Computed values

Within DFT-r2SCAN, the 99Ru nuclear gamma resonance (NGR) spectrum of CrNiRuGa (F$\bar{4}$3m, #216) is found to have a Ru isomer shift δ (vs. Ru metal) of -0.27 mm/s and a quadrupole coupling eQV_zz at the Ru site of 0.00 mm/s.
Within DFT-r2SCAN, the 99Ru nuclear gamma resonance (NGR) spectrum of La$_2$RuIn (Amm2, #38) is found to have a Ru isomer shift δ (vs. Ru metal) of -0.42 mm/s, a quadrupole coupling eQV_zz at the Ru site of -0.65 mm/s, a ruthenium electric field gradient (V$_{zz}$) of -8.39 ×10²¹ V/m² and an asymmetry parameter of the electric field gradient at Ru of 0.78.
The 99Ru nuclear gamma resonance (NGR) spectrum of La$_2$Ni$_3$RuGe$_4$ (P$\bar{4}$m2, #115) was studied in DFT-r2SCAN, where its Ru isomer shift δ (vs. Ru metal) equals -0.37 mm/s, its quadrupole coupling eQV_zz at the Ru site equals -0.13 mm/s, its ruthenium electric field gradient (V$_{zz}$) equals -1.72 ×10²¹ V/m² and its asymmetry parameter of the electric field gradient at Ru equals 0.00.
Within DFT-r2SCAN, the 99Ru nuclear gamma resonance (NGR) spectrum of VRuAs (Pnma, #62) is found to have a Ru isomer shift δ (vs. Ru metal) of -0.41 mm/s, a quadrupole coupling eQV_zz at the Ru site of -0.19 mm/s, a ruthenium electric field gradient (V$_{zz}$) of -2.44 ×10²¹ V/m² and an asymmetry parameter of the electric field gradient at Ru of 0.11.
Within DFT-r2SCAN, the 99Ru nuclear gamma resonance (NGR) spectrum of MgRuPtGa (F$\bar{4}$3m, #216) is found to have a Ru isomer shift δ (vs. Ru metal) of -0.69 mm/s and a quadrupole coupling eQV_zz at the Ru site of 0.00 mm/s.
The 99Ru Mössbauer spectrum of LaRu2IrB2 (Cmmm) was studied in DFT-r2SCAN, where its Ru isomer shift δ (vs. Ru metal) equals -0.24 mm/s, its quadrupole coupling eQV_zz at the Ru site equals 0.45 mm/s, its ruthenium electric field gradient (V$_{zz}$) equals 5.75 ×10²¹ V/m² and its asymmetry parameter of the electric field gradient at Ru equals 0.39.
The 99Ru nuclear gamma resonance (NGR) spectrum of Y$_2$VRu$_3$ (P6$_3$/mmc, #194) was studied in DFT-r2SCAN, where its Ru isomer shift δ (vs. Ru metal) equals 0.11 mm/s, its quadrupole coupling eQV_zz at the Ru site equals 1.02 mm/s, its ruthenium electric field gradient (V$_{zz}$) equals 13.1 ×10²¹ V/m² and its asymmetry parameter of the electric field gradient at Ru equals 0.06.
The 99Ru nuclear gamma resonance (NGR) spectrum of RuRh$_3$Pt$_4$ (C2/m, #12) was studied in DFT-r2SCAN, where its Ru isomer shift δ (vs. Ru metal) equals -0.24 mm/s, its quadrupole coupling eQV_zz at the Ru site equals -0.04 mm/s, its ruthenium electric field gradient (V$_{zz}$) equals -0.54 ×10²¹ V/m² and its asymmetry parameter of the electric field gradient at Ru equals 0.31.
Within DFT-r2SCAN, the 99Ru nuclear gamma resonance (NGR) spectrum of NbVCrRu (P4mm, #99) is found to have a Ru isomer shift δ (vs. Ru metal) of 0.08 mm/s, a quadrupole coupling eQV_zz at the Ru site of -0.09 mm/s, a ruthenium electric field gradient (V$_{zz}$) of -1.20 ×10²¹ V/m² and an asymmetry parameter of the electric field gradient at Ru of 0.00.
The 99Ru nuclear gamma resonance (NGR) spectrum of Nb$_3$MoRu (Cmcm, #63) was studied in DFT-r2SCAN, where its Ru isomer shift δ (vs. Ru metal) equals 0.08 mm/s, its quadrupole coupling eQV_zz at the Ru site equals 0.12 mm/s, its ruthenium electric field gradient (V$_{zz}$) equals 1.52 ×10²¹ V/m² and its asymmetry parameter of the electric field gradient at Ru equals 0.83.
Within DFT-r2SCAN, the 99Ru nuclear gamma resonance (NGR) spectrum of YCoRu (Imma, #74) is found to have a Ru isomer shift δ (vs. Ru metal) of 0.16 mm/s, a quadrupole coupling eQV_zz at the Ru site of -0.20 mm/s, a ruthenium electric field gradient (V$_{zz}$) of -2.65 ×10²¹ V/m² and an asymmetry parameter of the electric field gradient at Ru of 0.13.
Within DFT-r2SCAN, the 99Ru Mössbauer spectrum of FeRuRhGe (F-43m) is found to have a Ru isomer shift δ (vs. Ru metal) of -0.55 mm/s and a quadrupole coupling eQV_zz at the Ru site of 0.00 mm/s.